Calculated properties

| formula | system | functional | remark | result |
|---|---|---|---|---|
| polar orthorhombic (Pca21) HfO2 | (111) film at +2% biaxial strain, uniform polarization reversal with the polar and spacer layers swapping roles | HSE06 on r²SCAN+rVV10 geometries | - | calculated VBM–CBM gap (at the transition state) 6.71 eV |
| polar orthorhombic (Pca21) ZrO2 with uncompensated vacancies on 4.69% of the O sites | stress-free, Zr32O61 cell, lowest unconstrained path found for polarization reversal in 32 formula units | HSE06 on r²SCAN+rVV10 geometries | the saddle is unconfirmed | calculated VBM–CBM gap (at the transition state) 1.90 eV |
| wurtzite Al0.75Sc0.25N with Ga on 16.7% of the cation sites | (0001) film at +1% biaxial strain, one quasi-random Al28Sc12Ga8N48 cell | HSE06 on r²SCAN+rVV10 geometries | this method missed its lab check | calculated VBM–CBM gap (counting any defect levels) 4.60 eV |
| brookite TiO2 with 6 Sn for Ti in 8 formula units | one quasi-random cell, stress-free, space group Pc | HSE06 on r²SCAN+rVV10 geometries | not checked against measurements; the brookite cell's phonons weren't tested | calculated VBM–CBM gap 4.26 eV |
| antipolar orthorhombic (Pbca) ZrO2 with Al on 6.25% of the cation sites, Y on 6.25% of the cation sites and compensating vacancies on 3.12% of the O sites | stress-free, one quasi-random Zr28Al2Y2O62 cell | HSE06 on r²SCAN+rVV10 geometries | not checked against measurements | calculated VBM–CBM gap (counting any defect levels) 5.32 eV |
| Hf0.5Zr0.5O2 (Pca2₁) doped with Si at 6.25% of the cation sublattice | (111) film at 0% biaxial strain, one quasi-random Hf15Zr15Si2O64 cell, uniform polarization reversal with oxygen crossing the cation planes, through Pbcm | HSE06 on r²SCAN+rVV10 geometries | - | calculated VBM–CBM gap (at the transition state) 5.55 eV |
| wurtzite Al0.75Sc0.25N doped with 8.33% Ga on the cation sites | stress-free, one quasi-random Al32Sc12Ga4N48 cell, uniform polarization reversal through the layered hexagonal structure | HSE06 on r²SCAN+rVV10 geometries | - | calculated VBM–CBM gap (at the transition state) 3.17 eV |
| rock salt Al0.67Sc0.33N with compensating vacancies on 4.17% of the cation sites and compensating vacancies on 4.17% of the N sites | stress-free, one quasi-random Al30Sc16N46 cell | GGA-PBEsol | the same calculation in HSE06 missed its lab check | calculated VBM–CBM gap (counting any defect levels) 1.38 eV |